Relaxed structures from a DFT study of these cases:
- a 2-atom Sb cluster on Ru(0001), with a full layer of H in fcc hollows
- a single Sb adatom on Ru(0001), with a full layer of H in fcc hollows
- a 3-atom Sb cluster on Ru(0001), with a full layer of H in fcc hollows
- a 4-atom Sb cluster on Ru(0001), with a full layer of H in fcc hollows
- a 5-atom Sb cluster on Ru(0001), with a full layer of H in fcc hollows
- a 6-atom Sb cluster on Ru(0001), with a full layer of H in fcc hollows

They can include metastable forms and reference structures, such as a clean host or a free molecule. Learned potentials proposed many of the starting structures, and made any amorphous part.

A slab (H16Ru64Sb3), relaxed in r2SCAN+rVV10 with the first 32 atoms held:
83
Lattice="10.788 0 0 -5.394 9.3427 0 0 0 25.9" pbc="T T F"
Ru -0.002 1.559 2
Ru 2.695 1.559 2
Ru 5.392 1.559 2
Ru 8.089 1.559 2
Ru -1.35 3.894 2
Ru 1.347 3.894 2
Ru 4.044 3.894 2
Ru 6.741 3.894 2
Ru -2.699 6.23 2
Ru -0.002 6.23 2
Ru 2.695 6.23 2
Ru 5.392 6.23 2
Ru -4.047 8.566 2
Ru -1.35 8.566 2
Ru 1.347 8.566 2
Ru 4.044 8.566 2
Ru 1.347 0.78 4.126
Ru 4.044 0.78 4.126
Ru 6.741 0.78 4.126
Ru 9.438 0.78 4.126
Ru -0.002 3.116 4.126
Ru 2.695 3.116 4.126
Ru 5.392 3.116 4.126
Ru 8.089 3.116 4.126
Ru -1.35 5.452 4.126
Ru 1.347 5.452 4.126
Ru 4.044 5.452 4.126
Ru 6.741 5.452 4.126
Ru -2.699 7.787 4.126
Ru -0.002 7.787 4.126
Ru 2.695 7.787 4.126
Ru 5.392 7.787 4.126
Ru -0.026 1.539 6.216
Ru 5.383 1.548 6.237
Ru 2.717 1.556 6.224
Ru -1.372 3.898 6.226
Ru 1.369 3.9 6.228
Ru 4.042 3.914 6.22
Ru 6.748 3.891 6.229
Ru -2.695 6.241 6.213
Ru -0.022 6.231 6.234
Ru 2.72 6.213 6.225
Ru 5.377 6.23 6.234
Ru -4.046 8.553 6.215
Ru -1.364 8.569 6.218
Ru 1.34 8.581 6.218
Ru 4.055 8.578 6.217
Ru 8.102 1.551 6.255
H 1.335 2.347 7.442
H 0.018 4.662 7.485
H 1.327 6.987 7.455
Ru 4.073 0.768 8.333
Ru 6.741 0.819 8.337
Ru 9.418 0.762 8.348
Ru 5.402 3.119 8.321
Ru 8.05 3.096 8.337
Ru 4.084 5.438 8.347
Ru 6.729 5.455 8.319
Ru -2.71 7.776 8.332
Ru 5.403 7.775 8.332
Ru 1.347 0.748 8.423
Ru -1.401 5.451 8.45
Ru 2.721 7.799 8.411
Ru -0.026 3.082 8.514
Ru 2.737 3.102 8.462
Ru 1.364 5.463 8.546
Ru -0.016 7.827 8.474
H 5.346 0.015 9.426
H 8.146 0.014 9.391
H 4.08 2.348 9.396
H 6.729 2.342 9.395
H 9.402 2.284 9.401
H 2.751 4.65 9.431
H 5.418 4.681 9.383
H 8.033 4.703 9.388
H -4.047 7.018 9.381
H -1.399 7.05 9.416
H 4.082 7.041 9.379
H -2.724 9.291 9.381
H 5.4 9.303 9.391
Sb 1.524 2.208 10.599
Sb 1.413 7.244 10.611
Sb -0.212 4.712 10.667

A slab (H16Ru64Sb3), relaxed in r2SCAN+rVV10 with the first 32 atoms held:
83
Lattice="10.788 0 0 -5.394 9.3427 0 0 0 25.9" pbc="T T F"
Ru -0.002 1.559 2
Ru 2.695 1.559 2
Ru 5.392 1.559 2
Ru 8.089 1.559 2
Ru -1.35 3.894 2
Ru 1.347 3.894 2
Ru 4.044 3.894 2
Ru 6.741 3.894 2
Ru -2.699 6.23 2
Ru -0.002 6.23 2
Ru 2.695 6.23 2
Ru 5.392 6.23 2
Ru -4.047 8.566 2
Ru -1.35 8.566 2
Ru 1.347 8.566 2
Ru 4.044 8.566 2
Ru 1.347 0.78 4.126
Ru 4.044 0.78 4.126
Ru 6.741 0.78 4.126
Ru 9.438 0.78 4.126
Ru -0.002 3.116 4.126
Ru 2.695 3.116 4.126
Ru 5.392 3.116 4.126
Ru 8.089 3.116 4.126
Ru -1.35 5.452 4.126
Ru 1.347 5.452 4.126
Ru 4.044 5.452 4.126
Ru 6.741 5.452 4.126
Ru -2.699 7.787 4.126
Ru -0.002 7.787 4.126
Ru 2.695 7.787 4.126
Ru 5.392 7.787 4.126
Ru 0.001 1.548 6.223
Ru 2.696 1.567 6.238
Ru 5.397 1.553 6.227
Ru 8.09 1.558 6.244
Ru -1.369 3.889 6.217
Ru 1.372 3.885 6.223
Ru 4.029 3.903 6.244
Ru 6.748 3.893 6.227
Ru -2.697 6.234 6.232
Ru -0.022 6.242 6.222
Ru 2.716 6.213 6.223
Ru 5.385 6.226 6.238
Ru -4.043 8.563 6.223
Ru -1.353 8.562 6.232
Ru 1.342 8.585 6.217
Ru 4.054 8.569 6.223
H 0.015 4.698 7.464
H 1.333 6.981 7.464
Ru 1.358 0.759 8.335
Ru 4.039 0.79 8.327
Ru 6.743 0.824 8.334
Ru 9.447 0.775 8.337
Ru 5.391 3.117 8.333
Ru 8.053 3.092 8.334
Ru 6.73 5.451 8.327
Ru -2.709 7.793 8.337
Ru 5.416 7.788 8.335
Ru 0.004 3.064 8.402
Ru 2.731 3.093 8.355
Ru 4.082 5.432 8.355
Ru 2.743 7.808 8.402
Ru -1.395 5.451 8.456
Ru -0.024 7.827 8.456
Ru 1.366 5.44 8.556
H 2.692 0.006 9.379
H 5.354 0.033 9.392
H 10.78 0.006 9.383
H 8.152 0.061 9.371
H 1.36 2.268 9.371
H 4.051 2.329 9.389
H 6.739 2.339 9.399
H 9.418 2.253 9.371
H 2.719 4.659 9.425
H 5.403 4.671 9.389
H 8.043 4.691 9.392
H -1.384 7.029 9.42
H 4.111 7.032 9.372
H 6.735 7.009 9.379
Sb -0.159 4.496 10.605
Sb 1.422 7.233 10.605
Sb 0.799 5.768 12.857

A slab (H16Ru64Sb3), relaxed in RPBE with the first 32 atoms held:
83
Lattice="10.788 0 0 -5.394 9.3427 0 0 0 25.9" pbc="T T F"
Ru -0.002 1.559 2
Ru 2.695 1.559 2
Ru 5.392 1.559 2
Ru 8.089 1.559 2
Ru -1.35 3.894 2
Ru 1.347 3.894 2
Ru 4.044 3.894 2
Ru 6.741 3.894 2
Ru -2.699 6.23 2
Ru -0.002 6.23 2
Ru 2.695 6.23 2
Ru 5.392 6.23 2
Ru -4.047 8.566 2
Ru -1.35 8.566 2
Ru 1.347 8.566 2
Ru 4.044 8.566 2
Ru 1.347 0.78 4.126
Ru 4.044 0.78 4.126
Ru 6.741 0.78 4.126
Ru 9.438 0.78 4.126
Ru -0.002 3.116 4.126
Ru 2.695 3.116 4.126
Ru 5.392 3.116 4.126
Ru 8.089 3.116 4.126
Ru -1.35 5.452 4.126
Ru 1.347 5.452 4.126
Ru 4.044 5.452 4.126
Ru 6.741 5.452 4.126
Ru -2.699 7.787 4.126
Ru -0.002 7.787 4.126
Ru 2.695 7.787 4.126
Ru 5.392 7.787 4.126
Ru 2.695 1.551 6.25
Ru -4.041 8.569 6.25
Ru -1.357 8.57 6.25
Ru 8.089 1.542 6.286
Ru -0.003 1.56 6.291
Ru 5.394 1.56 6.291
Ru -1.336 3.903 6.286
Ru 1.336 3.885 6.269
Ru 4.054 3.885 6.269
Ru 6.726 3.903 6.286
Ru -2.699 6.228 6.291
Ru -0.014 6.226 6.269
Ru 2.695 6.23 6.305
Ru 5.405 6.226 6.269
Ru 1.344 8.579 6.269
Ru 4.046 8.579 6.269
H 2.695 4.716 7.594
H 1.384 6.987 7.594
H 4.006 6.987 7.594
Ru 1.353 0.776 8.418
Ru 4.037 0.777 8.418
Ru 6.737 0.816 8.425
Ru 9.442 0.816 8.425
Ru -0.031 3.094 8.425
Ru 5.421 3.094 8.425
Ru 8.089 3.116 8.422
Ru -1.383 5.437 8.425
Ru 6.774 5.437 8.425
Ru -2.699 7.795 8.419
Ru 2.695 3.074 8.5
Ru -0.038 7.808 8.5
Ru 5.428 7.808 8.5
Ru 1.299 5.424 8.732
Ru 4.091 5.424 8.731
Ru 2.695 7.842 8.731
H 0.07 0.033 9.493
H 2.696 0.002 9.491
H 5.321 0.034 9.493
H 1.355 2.26 9.493
H 4.035 2.26 9.493
H 6.742 2.338 9.498
H 9.437 2.338 9.498
H 8.089 4.672 9.499
H -3.984 7.055 9.493
H -1.413 7.054 9.493
H 8.089 0.081 9.558
H -0.07 4.633 9.558
H 5.461 4.633 9.558
Sb 2.696 4.386 10.817
Sb 1.098 7.152 10.817
Sb 4.293 7.152 10.817

A slab (H16Ru64Sb3), relaxed in PBEsol with the first 32 atoms held:
83
Lattice="10.788 0 0 -5.394 9.3427 0 0 0 25.9" pbc="T T F"
Ru -0.002 1.559 2
Ru 2.695 1.559 2
Ru 5.392 1.559 2
Ru 8.089 1.559 2
Ru -1.35 3.894 2
Ru 1.347 3.894 2
Ru 4.044 3.894 2
Ru 6.741 3.894 2
Ru -2.699 6.23 2
Ru -0.002 6.23 2
Ru 2.695 6.23 2
Ru 5.392 6.23 2
Ru -4.047 8.566 2
Ru -1.35 8.566 2
Ru 1.347 8.566 2
Ru 4.044 8.566 2
Ru 1.347 0.78 4.126
Ru 4.044 0.78 4.126
Ru 6.741 0.78 4.126
Ru 9.438 0.78 4.126
Ru -0.002 3.116 4.126
Ru 2.695 3.116 4.126
Ru 5.392 3.116 4.126
Ru 8.089 3.116 4.126
Ru -1.35 5.452 4.126
Ru 1.347 5.452 4.126
Ru 4.044 5.452 4.126
Ru 6.741 5.452 4.126
Ru -2.699 7.787 4.126
Ru -0.002 7.787 4.126
Ru 2.695 7.787 4.126
Ru 5.392 7.787 4.126
Ru 2.695 1.55 6.199
Ru 8.089 1.542 6.232
Ru -0.005 1.56 6.234
Ru 5.395 1.56 6.234
Ru -1.335 3.903 6.232
Ru 1.332 3.881 6.217
Ru 4.059 3.881 6.217
Ru 6.727 3.902 6.232
Ru -2.699 6.227 6.234
Ru -0.021 6.224 6.217
Ru 2.696 6.23 6.243
Ru 5.412 6.224 6.217
Ru -4.039 8.57 6.199
Ru -1.358 8.57 6.199
Ru 1.343 8.586 6.217
Ru 4.048 8.585 6.217
H 2.695 4.702 7.474
H 1.373 6.994 7.473
H 4.018 6.994 7.474
Ru 1.352 0.777 8.314
Ru 4.038 0.777 8.315
Ru 6.735 0.819 8.329
Ru 9.444 0.819 8.329
Ru -0.032 3.091 8.329
Ru 5.423 3.091 8.328
Ru 8.09 3.115 8.318
Ru -1.386 5.437 8.329
Ru 6.777 5.437 8.329
Ru -2.698 7.794 8.315
Ru 2.696 3.069 8.384
Ru -0.042 7.811 8.383
Ru 5.434 7.811 8.384
Ru 1.299 5.424 8.558
Ru 4.092 5.424 8.559
Ru 2.696 7.843 8.558
H 0.059 0.03 9.372
H 2.696 0.002 9.367
H 5.333 0.03 9.373
H 8.089 0.073 9.415
H 1.353 2.271 9.372
H 4.039 2.271 9.373
H 6.744 2.339 9.383
H 9.436 2.339 9.384
H -0.064 4.638 9.415
H 5.454 4.637 9.415
H 8.089 4.67 9.383
H -3.992 7.047 9.373
H -1.405 7.046 9.373
Sb 2.695 4.421 10.624
Sb 1.129 7.135 10.623
Sb 4.262 7.135 10.624

A slab (H16Ru64Sb3), relaxed in RPBE with the first 32 atoms held:
83
Lattice="10.788 0 0 -5.394 9.3427 0 0 0 25.9" pbc="T T F"
Ru -0.002 1.559 2
Ru 2.695 1.559 2
Ru 5.392 1.559 2
Ru 8.089 1.559 2
Ru -1.35 3.894 2
Ru 1.347 3.894 2
Ru 4.044 3.894 2
Ru 6.741 3.894 2
Ru -2.699 6.23 2
Ru -0.002 6.23 2
Ru 2.695 6.23 2
Ru 5.392 6.23 2
Ru -4.047 8.566 2
Ru -1.35 8.566 2
Ru 1.347 8.566 2
Ru 4.044 8.566 2
Ru 1.347 0.78 4.126
Ru 4.044 0.78 4.126
Ru 6.741 0.78 4.126
Ru 9.438 0.78 4.126
Ru -0.002 3.116 4.126
Ru 2.695 3.116 4.126
Ru 5.392 3.116 4.126
Ru 8.089 3.116 4.126
Ru -1.35 5.452 4.126
Ru 1.347 5.452 4.126
Ru 4.044 5.452 4.126
Ru 6.741 5.452 4.126
Ru -2.699 7.787 4.126
Ru -0.002 7.787 4.126
Ru 2.695 7.787 4.126
Ru 5.392 7.787 4.126
Ru 0 1.552 6.273
Ru 2.696 1.566 6.286
Ru 5.397 1.553 6.272
Ru 8.09 1.558 6.292
Ru -1.365 3.891 6.263
Ru 1.368 3.887 6.268
Ru 4.03 3.902 6.29
Ru 6.748 3.894 6.272
Ru -2.696 6.232 6.281
Ru -0.019 6.24 6.27
Ru 2.713 6.215 6.268
Ru 5.387 6.226 6.287
Ru -4.043 8.563 6.27
Ru -1.351 8.563 6.281
Ru 1.342 8.58 6.263
Ru 4.051 8.568 6.273
H 0.029 4.705 7.548
H 1.334 6.966 7.548
Ru 1.356 0.762 8.426
Ru 4.041 0.788 8.421
Ru 6.742 0.816 8.424
Ru 9.446 0.775 8.426
Ru 2.725 3.098 8.443
Ru 5.391 3.117 8.427
Ru 8.059 3.097 8.424
Ru 4.074 5.435 8.443
Ru 6.732 5.45 8.421
Ru -2.705 7.791 8.427
Ru 5.413 7.788 8.426
Ru 0.003 3.067 8.5
Ru 2.741 7.808 8.5
Ru -1.392 5.451 8.563
Ru -0.022 7.824 8.563
Ru 1.367 5.44 8.703
H 2.693 0.009 9.486
H 5.356 0.039 9.514
H 10.782 0.004 9.49
H 8.146 0.061 9.487
H 1.363 2.269 9.489
H 4.052 2.33 9.494
H 6.739 2.338 9.501
H 9.415 2.259 9.487
H 5.403 4.669 9.494
H 8.039 4.686 9.514
H -1.387 7.03 9.545
H 4.111 7.029 9.49
H 6.733 7.007 9.486
H 2.724 4.656 9.566
Sb -0.177 4.482 10.782
Sb 1.424 7.256 10.782
Sb 0.777 5.781 13.083

A slab (H16Ru64Sb3), relaxed in PBEsol with the first 32 atoms held:
83
Lattice="10.788 0 0 -5.394 9.3427 0 0 0 25.9" pbc="T T F"
Ru -0.002 1.559 2
Ru 2.695 1.559 2
Ru 5.392 1.559 2
Ru 8.089 1.559 2
Ru -1.35 3.894 2
Ru 1.347 3.894 2
Ru 4.044 3.894 2
Ru 6.741 3.894 2
Ru -2.699 6.23 2
Ru -0.002 6.23 2
Ru 2.695 6.23 2
Ru 5.392 6.23 2
Ru -4.047 8.566 2
Ru -1.35 8.566 2
Ru 1.347 8.566 2
Ru 4.044 8.566 2
Ru 1.347 0.78 4.126
Ru 4.044 0.78 4.126
Ru 6.741 0.78 4.126
Ru 9.438 0.78 4.126
Ru -0.002 3.116 4.126
Ru 2.695 3.116 4.126
Ru 5.392 3.116 4.126
Ru 8.089 3.116 4.126
Ru -1.35 5.452 4.126
Ru 1.347 5.452 4.126
Ru 4.044 5.452 4.126
Ru 6.741 5.452 4.126
Ru -2.699 7.787 4.126
Ru -0.002 7.787 4.126
Ru 2.695 7.787 4.126
Ru 5.392 7.787 4.126
Ru 0.001 1.548 6.217
Ru 2.697 1.566 6.229
Ru 5.398 1.552 6.22
Ru 8.089 1.559 6.234
Ru -1.369 3.887 6.212
Ru 1.373 3.883 6.217
Ru 4.032 3.901 6.236
Ru 6.749 3.893 6.22
Ru -2.699 6.233 6.225
Ru -0.022 6.242 6.218
Ru 2.719 6.213 6.217
Ru 5.387 6.226 6.229
Ru -4.042 8.563 6.217
Ru -1.353 8.565 6.225
Ru 1.344 8.586 6.213
Ru 4.054 8.569 6.217
H 0.016 4.689 7.44
H 1.342 6.985 7.44
Ru 1.358 0.763 8.32
Ru 4.04 0.788 8.317
Ru 6.744 0.819 8.328
Ru 9.445 0.776 8.32
Ru 2.729 3.094 8.342
Ru 5.392 3.116 8.322
Ru 8.057 3.094 8.328
Ru 4.079 5.433 8.342
Ru 6.732 5.451 8.317
Ru -2.706 7.791 8.326
Ru 5.413 7.786 8.32
Ru 0.007 3.058 8.387
Ru -1.399 5.456 8.427
Ru -0.03 7.827 8.427
Ru 2.749 7.808 8.387
Ru 1.369 5.439 8.526
H 2.694 0.004 9.365
H 5.363 0.042 9.382
H 10.782 0.004 9.363
H 8.143 0.057 9.367
H 1.365 2.275 9.369
H 4.055 2.327 9.374
H 6.737 2.34 9.386
H 9.417 2.263 9.366
H 2.724 4.657 9.413
H 5.406 4.669 9.374
H 8.04 4.679 9.382
H -1.381 7.027 9.412
H 4.107 7.024 9.369
H 6.738 7.009 9.365
Sb -0.166 4.504 10.575
Sb 1.411 7.236 10.575
Sb 0.803 5.765 12.831

A slab (H16Ru64Sb4), relaxed in r2SCAN+rVV10 with the first 32 atoms held:
84
Lattice="10.788 0 0 -5.394 9.3427 0 0 0 25.9" pbc="T T F"
Ru -0.002 1.559 2
Ru 2.695 1.559 2
Ru 5.392 1.559 2
Ru 8.089 1.559 2
Ru -1.35 3.894 2
Ru 1.347 3.894 2
Ru 4.044 3.894 2
Ru 6.741 3.894 2
Ru -2.699 6.23 2
Ru -0.002 6.23 2
Ru 2.695 6.23 2
Ru 5.392 6.23 2
Ru -4.047 8.566 2
Ru -1.35 8.566 2
Ru 1.347 8.566 2
Ru 4.044 8.566 2
Ru 1.347 0.78 4.126
Ru 4.044 0.78 4.126
Ru 6.741 0.78 4.126
Ru 9.438 0.78 4.126
Ru -0.002 3.116 4.126
Ru 2.695 3.116 4.126
Ru 5.392 3.116 4.126
Ru 8.089 3.116 4.126
Ru -1.35 5.452 4.126
Ru 1.347 5.452 4.126
Ru 4.044 5.452 4.126
Ru 6.741 5.452 4.126
Ru -2.699 7.787 4.126
Ru -0.002 7.787 4.126
Ru 2.695 7.787 4.126
Ru 5.392 7.787 4.126
Ru 0.002 1.549 6.218
Ru 2.689 1.555 6.201
Ru 5.394 1.561 6.233
Ru 8.101 1.551 6.242
Ru -1.352 3.894 6.225
Ru 1.357 3.877 6.236
Ru 4.044 3.885 6.229
Ru 6.738 3.909 6.243
Ru -2.706 6.238 6.218
Ru -0.011 6.249 6.236
Ru 5.41 6.222 6.219
Ru -4.037 8.572 6.207
Ru -1.358 8.562 6.201
Ru 1.338 8.571 6.229
Ru 4.044 8.585 6.218
Ru 2.697 6.231 6.254
H 0.064 4.713 7.51
H 1.376 6.959 7.549
H 4.011 6.991 7.48
H 2.665 4.725 7.55
Ru 1.362 0.774 8.328
Ru 4.035 0.776 8.313
Ru 6.742 0.821 8.327
Ru 9.441 0.81 8.332
Ru 5.426 3.096 8.33
Ru 8.057 3.098 8.33
Ru 6.768 5.44 8.333
Ru -2.698 7.805 8.329
Ru -0.028 3.078 8.434
Ru 2.722 3.062 8.417
Ru -1.397 5.449 8.435
Ru -0.035 7.838 8.416
Ru 5.431 7.811 8.385
Ru 4.11 5.432 8.584
Ru 2.71 7.854 8.584
Ru 1.332 5.444 8.75
H 0.059 0.032 9.373
H 2.692 0 9.388
H 5.315 0.055 9.38
H 8.121 0.092 9.423
H 4.047 2.243 9.381
H 1.344 2.266 9.396
H 6.741 2.337 9.404
H 9.44 2.266 9.404
H 5.487 4.656 9.424
H 8.028 4.711 9.405
H -3.992 7.047 9.374
H -1.414 7.043 9.396
Sb -0.343 4.476 10.648
Sb 4.285 7.149 10.648
Sb 2.846 4.34 10.691
Sb 1.134 7.305 10.691

A slab (H16Ru64Sb4), relaxed in r2SCAN+rVV10 with the first 32 atoms held:
84
Lattice="10.788 0 0 -5.394 9.3427 0 0 0 25.9" pbc="T T F"
Ru -0.002 1.559 2
Ru 2.695 1.559 2
Ru 5.392 1.559 2
Ru 8.089 1.559 2
Ru -1.35 3.894 2
Ru 1.347 3.894 2
Ru 4.044 3.894 2
Ru 6.741 3.894 2
Ru -2.699 6.23 2
Ru -0.002 6.23 2
Ru 2.695 6.23 2
Ru 5.392 6.23 2
Ru -4.047 8.566 2
Ru -1.35 8.566 2
Ru 1.347 8.566 2
Ru 4.044 8.566 2
Ru 1.347 0.78 4.126
Ru 4.044 0.78 4.126
Ru 6.741 0.78 4.126
Ru 9.438 0.78 4.126
Ru -0.002 3.116 4.126
Ru 2.695 3.116 4.126
Ru 5.392 3.116 4.126
Ru 8.089 3.116 4.126
Ru -1.35 5.452 4.126
Ru 1.347 5.452 4.126
Ru 4.044 5.452 4.126
Ru 6.741 5.452 4.126
Ru -2.699 7.787 4.126
Ru -0.002 7.787 4.126
Ru 2.695 7.787 4.126
Ru 5.392 7.787 4.126
Ru 8.089 1.549 6.231
Ru 0.004 1.555 6.236
Ru 2.697 1.554 6.223
Ru 5.389 1.567 6.227
Ru -1.342 3.9 6.231
Ru 1.324 3.886 6.21
Ru 4.071 3.874 6.24
Ru -2.707 6.229 6.227
Ru -0.004 6.23 6.22
Ru 2.675 6.242 6.211
Ru 5.424 6.217 6.24
Ru -4.043 8.567 6.223
Ru -1.353 8.567 6.23
Ru 1.346 8.568 6.22
Ru 4.039 8.59 6.21
Ru 6.716 3.909 6.251
H 2.693 4.65 7.426
H 4.062 7.022 7.426
Ru 1.35 0.778 8.336
Ru 4.028 0.757 8.327
Ru 6.749 0.766 8.33
Ru 9.436 0.812 8.336
Ru -0.03 3.101 8.336
Ru 8.121 3.098 8.294
Ru -1.334 5.452 8.33
Ru -2.687 7.812 8.327
Ru -0.009 7.792 8.32
Ru 2.685 3.074 8.438
Ru 1.292 5.463 8.418
Ru 2.658 7.829 8.418
Ru 5.423 7.817 8.438
Ru 5.445 3.089 8.461
Ru 6.79 5.42 8.461
Ru 4.005 5.474 8.469
H 0.038 0.03 9.389
H 2.686 0.007 9.393
H 8.05 0.083 9.414
H -1.319 2.319 9.394
H 1.342 2.289 9.389
H 4.007 2.348 9.395
H -0.092 4.667 9.414
H 5.291 4.732 9.356
H -1.283 7.017 9.356
H 6.714 7.035 9.395
H 1.268 7.054 9.398
H 0.025 9.282 9.356
H 6.06 1.857 9.531
H -2.623 5.503 9.531
Sb 2.574 4.514 10.642
Sb 4.12 7.194 10.642
Sb 6.902 3.801 10.673
Sb 4.928 4.941 12.368

A slab (H16Ru64Sb4), relaxed in r2SCAN+rVV10 with the first 32 atoms held:
84
Lattice="10.788 0 0 -5.394 9.3427 0 0 0 25.9" pbc="T T F"
Ru -0.002 1.559 2
Ru 2.695 1.559 2
Ru 5.392 1.559 2
Ru 8.089 1.559 2
Ru -1.35 3.894 2
Ru 1.347 3.894 2
Ru 4.044 3.894 2
Ru 6.741 3.894 2
Ru -2.699 6.23 2
Ru -0.002 6.23 2
Ru 2.695 6.23 2
Ru 5.392 6.23 2
Ru -4.047 8.566 2
Ru -1.35 8.566 2
Ru 1.347 8.566 2
Ru 4.044 8.566 2
Ru 1.347 0.78 4.126
Ru 4.044 0.78 4.126
Ru 6.741 0.78 4.126
Ru 9.438 0.78 4.126
Ru -0.002 3.116 4.126
Ru 2.695 3.116 4.126
Ru 5.392 3.116 4.126
Ru 8.089 3.116 4.126
Ru -1.35 5.452 4.126
Ru 1.347 5.452 4.126
Ru 4.044 5.452 4.126
Ru 6.741 5.452 4.126
Ru -2.699 7.787 4.126
Ru -0.002 7.787 4.126
Ru 2.695 7.787 4.126
Ru 5.392 7.787 4.126
Ru 0.003 1.552 6.219
Ru 2.69 1.566 6.23
Ru 5.395 1.556 6.232
Ru 8.093 1.556 6.232
Ru -1.372 3.886 6.215
Ru 1.374 3.877 6.239
Ru 6.744 3.893 6.232
Ru -2.696 6.236 6.215
Ru -0.018 6.24 6.21
Ru 2.724 6.215 6.239
Ru 5.383 6.231 6.231
Ru -4.05 8.567 6.232
Ru -1.354 8.561 6.215
Ru 1.343 8.588 6.215
Ru 4.052 8.566 6.219
Ru 4.025 3.905 6.256
H -0.01 4.646 7.434
H 1.366 7.03 7.434
Ru 1.343 0.765 8.333
Ru 4.042 0.758 8.308
Ru 6.75 0.815 8.333
Ru 9.443 0.777 8.326
Ru 5.427 3.096 8.329
Ru 8.064 3.091 8.333
Ru 6.759 5.465 8.308
Ru -2.711 7.795 8.327
Ru 5.404 7.799 8.333
Ru 0.001 3.067 8.435
Ru -1.406 5.471 8.424
Ru -0.046 7.826 8.424
Ru 2.739 7.809 8.435
Ru 2.73 3.097 8.453
Ru 4.077 5.431 8.453
Ru 1.304 5.476 8.473
H 2.699 0.004 9.371
H 8.137 0.03 9.382
H 10.779 0.006 9.382
H 5.351 0.066 9.38
H 4.006 2.161 9.36
H 1.349 2.302 9.412
H 6.766 2.323 9.406
H 9.437 2.282 9.382
H 2.585 4.736 9.369
H 8.014 4.676 9.38
H 5.526 4.793 9.359
H -1.417 7.047 9.399
H 4.076 7.025 9.412
H 6.741 7.004 9.371
Sb -0.178 4.511 10.62
Sb 1.4 7.242 10.62
Sb 3.991 3.925 10.846
Sb 1.986 5.082 12.479

A slab (H16Ru64Sb4), relaxed in RPBE with the first 32 atoms held:
84
Lattice="10.788 0 0 -5.394 9.3427 0 0 0 25.9" pbc="T T F"
Ru -0.002 1.559 2
Ru 2.695 1.559 2
Ru 5.392 1.559 2
Ru 8.089 1.559 2
Ru -1.35 3.894 2
Ru 1.347 3.894 2
Ru 4.044 3.894 2
Ru 6.741 3.894 2
Ru -2.699 6.23 2
Ru -0.002 6.23 2
Ru 2.695 6.23 2
Ru 5.392 6.23 2
Ru -4.047 8.566 2
Ru -1.35 8.566 2
Ru 1.347 8.566 2
Ru 4.044 8.566 2
Ru 1.347 0.78 4.126
Ru 4.044 0.78 4.126
Ru 6.741 0.78 4.126
Ru 9.438 0.78 4.126
Ru -0.002 3.116 4.126
Ru 2.695 3.116 4.126
Ru 5.392 3.116 4.126
Ru 8.089 3.116 4.126
Ru -1.35 5.452 4.126
Ru 1.347 5.452 4.126
Ru 4.044 5.452 4.126
Ru 6.741 5.452 4.126
Ru -2.699 7.787 4.126
Ru -0.002 7.787 4.126
Ru 2.695 7.787 4.126
Ru 5.392 7.787 4.126
Ru 2.689 1.556 6.248
Ru -1.355 8.562 6.248
Ru 0.001 1.55 6.264
Ru 5.395 1.56 6.279
Ru 8.098 1.552 6.29
Ru -1.349 3.895 6.272
Ru 1.357 3.88 6.283
Ru 4.042 3.888 6.276
Ru 6.739 3.906 6.29
Ru -2.705 6.237 6.264
Ru -0.009 6.246 6.283
Ru 2.696 6.23 6.304
Ru 5.405 6.224 6.264
Ru -4.038 8.571 6.255
Ru 1.34 8.568 6.276
Ru 4.045 8.58 6.264
H 0.074 4.717 7.6
H 2.666 4.731 7.644
H 1.382 6.954 7.644
H 4.005 6.986 7.567
Ru 1.359 0.778 8.413
Ru 4.038 0.777 8.398
Ru 6.741 0.815 8.417
Ru 9.441 0.807 8.416
Ru 5.422 3.099 8.417
Ru 8.06 3.099 8.424
Ru 6.765 5.441 8.416
Ru -2.695 7.8 8.413
Ru -0.023 3.076 8.536
Ru 2.718 3.065 8.52
Ru -1.395 5.453 8.536
Ru -0.034 7.832 8.52
Ru 5.432 7.81 8.488
Ru 4.109 5.433 8.712
Ru 2.712 7.853 8.712
Ru 1.334 5.444 8.899
H 0.058 0.031 9.486
H 2.694 0.001 9.482
H 5.315 0.056 9.495
H 8.12 0.101 9.548
H 4.052 2.243 9.494
H 1.346 2.264 9.522
H 6.742 2.338 9.505
H 9.435 2.263 9.516
H 5.494 4.65 9.548
H 8.024 4.708 9.516
H -3.992 7.046 9.486
H -1.414 7.045 9.522
Sb -0.375 4.457 10.803
Sb 4.304 7.159 10.81
Sb 2.854 4.319 10.858
Sb 1.12 7.323 10.858
